DFT results

According to rSCAN, Pb₂ZrTiO₆ (I4mm, tetragonal) has a calculated band gap of 2.54 eV.
At the PBEsol level, neutral lithium in an interstitial position in HfZr₃O₈ (Amm2, orthorhombic) (24-atom cell) shows a maximum change in position of a host atom of 0.262 Å.
At the PBEsol level, the (11-20) surface of TaAs (P-6m2) (8.4 Å film) (remark: doubtful) shows a density of states within about 0.2 eV of the Fermi energy of 0.352 states/eV per atom.
According to PBEsol, yttrium replacing lanthanum in LaB₆ (Pm3̄m, cubic) (1 in 8) has a density of states within about 0.4 eV of the Fermi energy of 0.130 states/eV per atom.
At the PBE level, the (0 1 0) facet of SnSiO₄ (Cmmm, orthorhombic) (6.5 Å film) shows an IP of 7.51 eV.
According to PBEsol, antimony replacing silicon in Ba₃SiO₅ (I4/mcm, tetragonal) (1 in 4) has a total magnetization of the cell of 1 Bohr magnetons and a maximum local spin moment of 0.223 Bohr magnetons.
At the LDA (VWN) level, a sheet of Mo₂SeSTe₂ shows an effective mass of electrons of 0.71 mₑ.
At the RPBE+D3 level, the (1 1 1) facet of Al₃Ag (Pm3̄m, cubic) (14.1 Å film) (remark: doubtful: it includes the strain energy of another functional's geometry) shows a specific surface energy of 0.92 J m⁻².
According to LAK, AlInGa₄N₆ (Cm, monoclinic) (remark: doubtful: it includes the strain energy of another functional's geometry) has an excess enthalpy over a mechanical mixture of P31m AlIn₅N₆ and P31m AlGa₅N₆ of 21.49 meV per atom.
According to revPBE, HfTi2SiO8 (Pm) (remark: doubtful: it includes the strain energy of another functional's geometry) has an E_form of -2.90 eV/atom.
According to r²SCAN, rock-salt InN has a length of lattice vector a of 4.655 Å, a theoretical density of 8.482 g cm⁻³, a mean nearest-neighbor separation of 2.328 Å and an average nearest-neighbor distance around In (CN = 6) of 2.328 Å. As measured, InN (wurtzite, P63mc) has a density of 6810 kg/m³, or 6.81 g/cm³ (300 K).
At the PBEsol level, a neutral vacancy on the arsenic sublattice in LiFeAs (P4/nmm, tetragonal) (24-atom cell, from the pure elements) (remark: doubtful) shows a defect formation energy of 3.05 eV.
According to r²SCAN, the (1 1 0) facet of Li₂AgGe (Fm3̄m, cubic) (8.7 Å film) has a work function Φ of 3.37 eV.
At the r²SCAN+D3(BJ) level, Al substituting for Ga (site 3 of 4) in Ga6As5Sb (R3) (1 in 12) (remark: doubtful: it includes the strain energy of another functional's geometry) shows an energy of substitution of -0.31 eV.
At the AM05 level, neutral antisite tellurium on the titanium sublattice in a sheet of TiSTe (under +3% of biaxial strain in its plane, 36-atom cell, from the pure elements) (remark: doubtful: it includes the strain energy of another functional's geometry) shows a defect formation energy of 3.84 eV.
According to r²SCAN, the (1 1 0) facet of diamond (C) (3.8 Å film, hydrogen-capped) has an IP of 3.91 eV.